* RuTi (Pm-3m), Sc dissolved, chemical potentials bounded by the elemental phases or spontaneous vacancy formation, competing compounds not considered: RPBE on r2SCAN geometries (remark: the same calculation in r2SCAN missed its lab check; this route is in doubt) equilibrium activation energy for diffusion by the Ti vacancy mechanism, relative to its most stable site (Ru-rich limit) 4.37 eV, equilibrium Ea for Ti-vacancy-assisted diffusion from the ground-state site, Ti-rich 5.85 eV
* Ti5Si3 (P63/mcm), V dissolved, chemical potentials bounded by the elemental phases or spontaneous vacancy formation, competing compounds not considered: RPBE on r2SCAN geometries (remark: the same calculation in r2SCAN missed its lab check) equilibrium Ea for Ti-vacancy-assisted diffusion from the ground-state site, Ti-rich 5.53 eV, equilibrium activation energy for diffusion by the Ti vacancy mechanism, relative to its most stable site (Si-rich limit) 4.33 eV
* Ti2N (P42/mnm), V dissolved, chemical potentials bounded by the elemental phases or spontaneous vacancy formation, competing compounds not considered: optB86b-vdW on r2SCAN geometries (remark: the same calculation in r2SCAN missed its lab check) equilibrium Ea for Ti-vacancy-assisted diffusion from the ground-state site, Ti-rich 6.58 eV, equilibrium activation energy for diffusion by the Ti vacancy mechanism, relative to its most stable site (N-rich limit) 4.40 eV
* TiSi2 (Cmcm), Co dissolved, chemical potentials bounded by the elemental phases or spontaneous vacancy formation, competing compounds not considered: RPBE on r2SCAN geometries (remark: the same calculation in r2SCAN missed its lab check; this route is in doubt) equilibrium Ea for Ti-vacancy-assisted diffusion from the ground-state site, Ti-rich 8.88 eV, equilibrium activation energy for diffusion by the Ti vacancy mechanism, relative to its most stable site (Si-rich limit) 5.55 eV